Calculated properties

When the Co monomer on Cu(111) with a quarter of the first-layer atoms replaced by Sn is calculated with r2SCAN+rVV10 (remark: this method missed its lab check on metal adatoms; the added element's arrangement is assumed), the atomic adsorption energy with respect to the isolated atom (negative means binding) is -3.270 eV.
When one Ag adatom on the Ni(111) surface biaxially compressed by 1.5% is calculated with r2SCAN+rVV10 (remark: this method missed its lab check on metal adatoms), the atomic adsorption energy with respect to the isolated atom (negative means binding) is -2.797 eV.
When a single Co adatom on Ta(110) with Ni in a quarter of its top layer is calculated with RPBE (remark: the same calculation in r2SCAN+rVV10 missed its lab check on metal adatoms; a lower site may have been missed; the adatom is metastable, as it's lower once it enters or rearranges the surface; the adatom is partly embedded, or the surface buckles under it; functionals disagree on its spin; the added element's arrangement is assumed), the atomic adsorption energy with respect to the isolated atom (negative means binding) is -4.096 eV.
When an isolated F adatom on Pd(100) is calculated with r2SCAN+rVV10 (remark: not checked against measurements; the slab's magnetism may be an artefact), the atomic adsorption energy with respect to the isolated atom (negative means binding) is -3.560 eV.